Calculated properties

Crystal	Symmetry	System	Theory	Remark	Formation energy [eV]
Ca2Pt3InGa4	P-4m2, #115	neutral Ca-on-Ga antisite defect (Ca_Ga) (site 2 of 3), 30-atom cell, from the pure elements	PET-OMat-S (machine-learned potential)	-	0.56
ordered Sn0.0625Ge0.9375	Amm2, #38	neutral vacant Ge site (Va_Ge) (site 7 of 11), 32-atom cell, Sn-rich	BEEF-vdW	doubtful: it includes the strain energy of another functional's geometry	0.83
MnCoB2	Pmc2_1, #26	neutral vacant B site (Va_B) (site 1 of 2), 32-atom cell, from the pure elements	r2SCAN+rVV10	doubtful: it includes the strain energy of another functional's geometry	0.95
Ag3TiF7	R3m	neutral H interstitial, 33-atom cell, from the pure elements	r²SCAN	-	0.71
Ta3MoSi2	Fmm2, #42	neutral H interstitial defect (H_i), 36-atom cell, from the pure elements	GGA-PBEsol	-	-0.36
Sc2AsSe	P4/mmm, #123	neutral As-on-Se antisite defect (As_Se), 32-atom cell, from the pure elements	HSE06	doubtful: it includes the strain energy of another functional's geometry	0.25
Sr2Ca6IrPd	Fm-3m, #225	neutral Sr-on-Ca antisite defect (Sr_Ca), 40-atom cell, from the pure elements	PET-OMAD-S (machine-learned potential)	-	0.20
ZrNbCN	Pmm2	neutral Zr vacancy (next to 4 C and 2 N), 32-atom cell, from the pure elements	HSE06	doubtful: it includes the strain energy of another functional's geometry	5.52
AuCuInSn3	P3m1, #156	neutral vacant In site (Va_In) (next to 1 Au, 1 Cu and 6 Sn), 36-atom cell, from the pure elements	vdW-DF-C09	doubtful: it includes the strain energy of another functional's geometry	0.49
InGa5Al2N8	P-42m	neutral Al vacancy (site 2 of 2), 32-atom cell, from the pure elements	GGA-PBEsol	-	9.19
WMo2S6	Cm, #8	neutral S-on-Mo antisite defect (S_Mo), 36-atom cell, from the pure elements	PET-OMat-S (machine-learned potential)	doubtful: it includes the strain energy of another functional's geometry	6.13
Zr3MoSi2	Pmc2_1, #26	neutral vacant Zr site (Va_Zr) (site 3 of 3), 24-atom cell, from the pure elements	r2SCAN+SOC	doubtful: it includes the strain energy of another functional's geometry	3.44
ordered Ge0.4Si0.6	I4_1, #80	neutral vacant Si site (Va_Si) (next to 2 Ge and 2 Si), 40-atom cell, Ge-rich	GGA-PBEsol	-	2.97
KSO4	P-1, #2	neutral vacant K site (Va_K), 24-atom cell, from the pure elements	HSE06	doubtful: it includes the strain energy of another functional's geometry	5.93
MgCo	Fd-3m, #227	neutral vacant Co site (Va_Co) (site 1 of 2), 24-atom cell, Co-rich	GGA-PBEsol	-	1.80
Yb5Cu2Cd	I4/mcm, #140	neutral vacant Yb site (Va_Yb) (14-fold site), 32-atom cell, from the pure elements	PET-OMat-S (machine-learned potential)	doubtful: it relaxed to a cell whose proportions differ from the given one's by over 8%	1.53